crystal  case  theory  remark  log10 of the uptake rate on Mo(110) over that on Ta2O5 (250 °C)  log10 of the uptake rate on Mo(110) over that on Ta2O5 (400 °C)  log10 of the uptake rate on Mo(110) over that on Ta2O5 (550 °C)
clean Mo(110) vs. amorphous Ta2O5 with 4.7 OH/nm²  initial uptake of MoOF4 with no inhibitor, precursor partial pressure 10 Pa  transition-state theory on optB88-vdW//r²SCAN+rVV10 (no better than guessing on published processes)  r2SCAN+rVV10 missed its lab check on sticking probabilities; first steps on ideal surfaces, not a film's selectivity; one patch of a glass that a learned potential made; the slab has a lower form; this approach missed its lab check on selectivity; uptake on Mo(110) may be too high  0.0  0.0  0.0